Computed values

Crystal & System & Method & Remark & Shift in fluorine 1s binding energy, referred to the vacuum level by adding the adsorbate-free surface's work function, from the average for nonequivalent Cl-bonded F atoms in ClF3 vapor [eV] \\
\hline
clean (0001) surface of ruthenium & F atom (bonded to 3 Ru of the surface; one of 3 alike) of reacted ClF3 (split into Cl (on Ru) and 3 × F (on Ru)), coverage 0.99 × 10¹⁴ cm⁻² & PBEsol ΔSCF on r²SCAN+rVV10 geometries & not checked against measurements; other products may be lower & -4.66 \\